[HSE06 hybrid DFT] rubidium hafnium chloride (Rb₂HfCl₆) in P3̄m1, at the lattice parameters of Rb₂TiCl₆: computed Eg (direct) = 5.382 eV
[r2SCANh] ordered Cd₀.₅Zn₀.₅O in P6₃/mmc: computed bandgap energy = 1.7 eV
[HSE06 hybrid DFT] NiB in Pnma: DOS within ~0.2 eV of EF = 0.254 states/eV per atom
[DFT (PBEsol)] ordered Hg₀.₄Zn₀.₆Se₀.₄Te₀.₆ in R3m: bulk elastic modulus = 50 GPa
[SevenNet-0 (machine-learned potential)] W2AlC in Cm: V/N = 13 A^3/atom
[SCAN0] Cs₂SnCl₄IBr in I4mm: V/N = 34 A^3/atom
[DFT-LDA] beryllium zinc sulfide (BeZn₃S₄) in P4̄3m, +1.6% [001] uniaxial strain: V/N = 17 A^3/atom
[SCAN0] CdAs₂O₆ in P3̄1m, at the lattice parameters of MgAs₂O₆: computed Eg (direct) = 6.451 eV
[DD-r2SCANH] Ruddlesden–Popper Sr₃Ti₂O₇: computed bandgap energy = 3.9 eV; vs lab value: band gap = 3.2 eV (layered perovskite)
[HSE06 hybrid DFT] Ba4MgTe5 in R-3m: computed Eg (direct) = 2.566 eV, hole eff. mass (directional harmonic avg.) = 0.491 m0
[SevenNet-l3i5+D3(BJ) (machine-learned potential)] BiOF in P3m1 (remark: without LO-TO splitting): top zone-centre optical mode = 340 cm-1
[r2SCAN meta-GGA] Ga3NPSb in P3m1, +1.5% shear strain between [0001] and [11-20]: DOS within ~0.2 eV of EF = 0.146 states/eV per atom, strain energy = 0.499 meV/atom, shear stress component = 0.541 GPa
[PBEsol+DMFT] BaRuFeO6 in P312: computed bandgap energy = 0.3 eV
[PET-OMat-S (machine-learned potential)] L12 CrPd3 in Pm-3m (remark: not the ground state): V/N = 15 A^3/atom
[DFT (PBEsol)] zinc indium tin nitride (ZnIn₂SnN₄) in I4̄: bulk elastic modulus = 141 GPa
[r2SCAN+rVV10] gold tin antimonide (Au₂SnSb) in R3̄m, -0.75% (112̄0) biaxial strain: DOS within ~0.2 eV of EF = 0.437 states/eV per atom, mean magnitude of the group velocity on the Fermi surface = 10.62 10⁵ m/s, strain energy = 0.843 meV/atom, average in-plane stress (tensile positive) = -0.839 GPa